Calculated properties

HSE06 predicts that oxygen interstitial close to the amorphous ZrO2/amorphous Al2O3 interface (4.3 Å past interface 1 into the amorphous ZrO2, for q = +2 bound to 1 O + 2 Zr, for q = -2 bound to 3 Zr) (remark: one site in one model; a metastable level; includes a wider rearrangement of the stack; the defect moves or rebonds away from this site; its depth differs with its charge; this method missed its lab check) has an E(+2/+1) − E_V, with E_V of amorphous ZrO2 of 1.07 eV, an E_CBM(a-ZrO2) − ε(+2/+1) of 3.99 eV, an E(+2/+1) − E_V, with E_V of amorphous Al2O3 of 1.10 eV and an E_CBM(a-Al2O3) − ε(+2/+1) of 4.34 eV.

r²SCAN predicts that vacant O site near the boundary between non-crystalline ZrO2 and non-crystalline SiO2 (3.0 Å from interface 2 in a-ZrO2, coordinated by 4 Zr) (remark: one site in one model; one charge is only metastable; the glass itself may hold the carrier; a lower structure may be missing; the same calculation in HSE06 missed its lab check) has an E(+2/+1) − E_V, with E_V of amorphous ZrO2 of 4.29 eV.